Calculated properties

We ran DFT-LDA on In-Y co-doped wurtzite AlN with 8.33% In and 8.33% Y on the cation sites (stress-free, one quasi-random Al40In4Y4N48 cell) (remark: the same calculation in r2SCAN+rVV10 missed its lab check) and found that its piezoelectric coupling coefficient k_t^2 is 8.4 %.
When wurtzite Ga₀.₇₅Sc₀.₂₅N doped with O (6.25% of anion sites), charge-compensated by cation vacancies (2.08% of cation sites) (stress-free, one quasi-random Ga35Sc12N45O3 cell) is calculated with DFT (PBEsol) (remark: not checked against measurements), the piezoelectric coupling coefficient k_t^2 is 7.3 %.
When wurtzite AlN containing 16.7 at.% lutetium relative to total cations ((0001) film at +2% biaxial strain, one quasi-random Al40Lu8N48 cell) is calculated with DFT (PBEsol) (remark: the same calculation in r2SCAN+rVV10 missed its lab check), the piezoelectric coupling coefficient k_t^2 is 20.1 %.
When B4 Al₀.₈₃Sc₀.₁₇N with 2.08% cation deficiency and 2.08% nitrogen deficiency in the form of charge-compensating vacancies (stress-free, one quasi-random Al39Sc8N47 cell) is calculated with DFT (PBEsol) (remark: the same calculation in r2SCAN+rVV10 missed its lab check), the piezoelectric coupling coefficient k_t^2 is 16.2 %.
We ran HSE06 hybrid DFT on wurtzite Ga₀.₇₅Sc₀.₂₅N containing 4.17 at.% lutetium relative to total cations (stress-free, one quasi-random Ga34Sc12Lu2N48 cell) (remark: not checked against measurements) and found that its piezoelectric coupling coefficient k_t^2 is 8.4 %.
When Mg-Mo co-doped wurtzite GaN with 25% Mg and 8.33% Mo on the cation sites (stress-free, one quasi-random Ga32Mg12Mo4N48 cell) is calculated with HSE06 hybrid DFT (remark: not checked against measurements), the piezoelectric coupling coefficient k_t^2 is 2.7 %.
We ran DFT-LDA on wurtzite Al₀.₇₅Sc₀.₂₅N containing 16.7 at.% lanthanum relative to total cations ((0001) film at -1% biaxial strain, one quasi-random Al28Sc12La8N48 cell) (remark: the same calculation in r2SCAN+rVV10 missed its lab check) and found that its piezoelectric coupling coefficient k_t^2 is 10.8 %.
When wurtzite AlN containing 16.7 at.% lanthanum relative to total cations (stress-free, one quasi-random Al40La8N48 cell) is calculated with r²SCAN+rVV10 (remark: this method missed its lab check), the piezoelectric coupling coefficient k_t^2 is 3.7 %.
When wz-AlN:Y (8.33 at.% of cations) with Y in unbroken [0001] columns (stress-free, Al44Y4N48 cell) is calculated with HSE06 hybrid DFT (remark: the same calculation in r2SCAN+rVV10 missed its lab check), the piezoelectric coupling coefficient k_t^2 is 7.4 %.
When Mg-Si co-doped wurtzite AlN with 4.17% Mg and 4.17% Si on the cation sites (stress-free, one quasi-random Al44Mg2Si2N48 cell) is calculated with DFT (PBEsol) (remark: the same calculation in r2SCAN+rVV10 missed its lab check), the piezoelectric coupling coefficient k_t^2 is 7.6 %.
When Zn-Nb co-doped wurtzite GaN with 33.3% Zn and 16.7% Nb on the cation sites (stress-free, one quasi-random Ga24Zn16Nb8N48 cell) is calculated with r²SCAN+rVV10 (remark: not checked against measurements), the piezoelectric coupling coefficient k_t^2 is 5.9 %.
When wurtzite Al₀.₆₇Sc₀.₃₃N containing 12.5 at.% lutetium relative to total cations (stress-free, one quasi-random Al26Sc16Lu6N48 cell) is calculated with r2SCAN meta-GGA (remark: the same calculation in r2SCAN+rVV10 missed its lab check), the piezoelectric coupling coefficient k_t^2 is 26.1 %.
We ran r2SCAN meta-GGA on Hf,C-codoped wurtzite Al₀.₇₅Sc₀.₂₅N with 2.08% of the cation sites occupied by Hf and 2.08% of the anion sites by C (stress-free, one quasi-random Al35Sc12HfCN47 cell) (remark: the same calculation in r2SCAN+rVV10 missed its lab check) and found that its piezoelectric coupling coefficient k_t^2 is 16.9 %.
When wurtzite AlN with Dy on 33.3% of the cation sites (stress-free, one quasi-random Al32Dy16N48 cell) is calculated with r²SCAN+rVV10 (remark: this method missed its lab check), the piezoelectric coupling coefficient k_t^2 is 12.2 %.
When Be-Si co-doped wurtzite GaN with 12.5% Be and 12.5% Si on the cation sites (stress-free, one quasi-random Ga36Be6Si6N48 cell) is calculated with DFT (PBEsol) (remark: not checked against measurements), the piezoelectric coupling coefficient k_t^2 is 0.8 %.
When wurtzite GaN with Sc on 25% of the cation sites ((0001) film at -3% biaxial strain, one quasi-random Ga36Sc12N48 cell) is calculated with DFT-LDA (remark: not checked against measurements), the piezoelectric coupling coefficient k_t^2 is 1.5 %.
When Sr-Si co-doped wurtzite AlN with 12.5% Sr and 12.5% Si on the cation sites (stress-free, one quasi-random Al36Sr6Si6N48 cell) is calculated with r2SCAN meta-GGA (remark: the same calculation in r2SCAN+rVV10 missed its lab check), the piezoelectric coupling coefficient k_t^2 is 3.3 %.
We ran r2SCAN meta-GGA on wurtzite Al₀.₇₅Sc₀.₂₅N containing 4.17 at.% lanthanum relative to total cations (stress-free, one quasi-random Al34Sc12La2N48 cell) (remark: the same calculation in r2SCAN+rVV10 missed its lab check) and found that its piezoelectric coupling coefficient k_t^2 is 11.9 %.
When wurtzite AlN with B on 8.33% of the cation sites, with the dopants filling adjacent basal planes in turn (stress-free, Al44B4N48 cell) is calculated with DFT (PBEsol) (remark: the same calculation in r2SCAN+rVV10 missed its lab check), the piezoelectric coupling coefficient k_t^2 is 7.3 %.
When wurtzite ZnO containing 16.7 at.% beryllium relative to total cations (stress-free, one quasi-random Zn40Be8O48 cell) is calculated with r2SCAN meta-GGA (remark: not checked against measurements), the piezoelectric coupling coefficient k_t^2 is 5.9 %.
When wurtzite AlN with Y on 16.7% of the cation sites ((0001) film at -2% biaxial strain, one quasi-random Al40Y8N48 cell) is calculated with DFT (PBEsol) (remark: the same calculation in r2SCAN+rVV10 missed its lab check), the piezoelectric coupling coefficient k_t^2 is 6.3 %.
When Mg-V co-doped wurtzite AlN with 33.3% Mg and 16.7% V on the cation sites (stress-free, one quasi-random Al24Mg16V8N48 cell) is calculated with HSE06 hybrid DFT (remark: the same calculation in r2SCAN+rVV10 missed its lab check; functionals disagree widely), the piezoelectric coupling coefficient k_t^2 is 15.7 %.
We ran DFT (PBEsol) on Zn-Si co-doped wurtzite AlN with 16.7% Zn and 16.7% Si on the cation sites ((0001) film at +2% biaxial strain, one quasi-random Al32Zn8Si8N48 cell) (remark: the same calculation in r2SCAN+rVV10 missed its lab check) and found that its piezoelectric coupling coefficient k_t^2 is 8.3 %.
When wurtzite Al0.75Sc0.25N with Zn on 4.17% of the cation sites and Hf on 4.17% of the cation sites (stress-free, one quasi-random Al32Sc12Hf2Zn2N48 cell) is calculated with r²SCAN+rVV10 (remark: this method missed its lab check), the piezoelectric coupling coefficient k_t^2 is 17.4 %.
We ran r2SCAN meta-GGA on wurtzite Al₀.₇₅Sc₀.₂₅N doped with O (6.25% of anion sites), charge-compensated by cation vacancies (2.08% of cation sites) ((0001) film at +1% biaxial strain, one quasi-random Al35Sc12N45O3 cell) (remark: the same calculation in r2SCAN+rVV10 missed its lab check) and found that its piezoelectric coupling coefficient k_t^2 is 16.9 %.
When wurtzite AlN containing 8.33 at.% indium relative to total cations ((0001) film at +1% biaxial strain, one quasi-random Al44In4N48 cell) is calculated with DFT (PBEsol) (remark: the same calculation in r2SCAN+rVV10 missed its lab check), the piezoelectric coupling coefficient k_t^2 is 8.9 %.
When oxygen-deficient wurtzite ZnO (2.08% of O sites vacant, no charge compensation) (stress-free, Zn48O47 cell) is calculated with DFT-LDA (remark: not checked against measurements), the piezoelectric coupling coefficient k_t^2 is 7.0 %.
We ran DFT (PBEsol) on wurtzite GaN containing 16.7 at.% indium relative to total cations ((0001) film at -3% biaxial strain, one quasi-random Ga40In8N48 cell) (remark: not checked against measurements) and found that its piezoelectric coupling coefficient k_t^2 is 0.6 %.
When Be-Ti co-doped wurtzite GaN with 4.17% Be and 4.17% Ti on the cation sites (stress-free, one quasi-random Ga44Be2Ti2N48 cell) is calculated with r2SCAN meta-GGA (remark: not checked against measurements), the piezoelectric coupling coefficient k_t^2 is 1.3 %.
We ran HSE06 hybrid DFT on Ca-Si co-doped wurtzite Al₀.₇₅Sc₀.₂₅N with 4.17% Ca and 4.17% Si on the cation sites (stress-free, one quasi-random Al32Sc12Si2Ca2N48 cell) (remark: the same calculation in r2SCAN+rVV10 missed its lab check) and found that its piezoelectric coupling coefficient k_t^2 is 15.3 %.
We ran DFT (PBEsol) on wurtzite ZnO containing 16.7 at.% magnesium relative to total cations ((0001) film at +2% biaxial strain, one quasi-random Zn40Mg8O48 cell) (remark: not checked against measurements) and found that its piezoelectric coupling coefficient k_t^2 is 15.3 %.
When wurtzite AlN containing 8.33 at.% dysprosium relative to total cations (stress-free, one quasi-random Al44Dy4N48 cell) is calculated with DFT-LDA (remark: the same calculation in r2SCAN+rVV10 missed its lab check), the piezoelectric coupling coefficient k_t^2 is 9.9 %.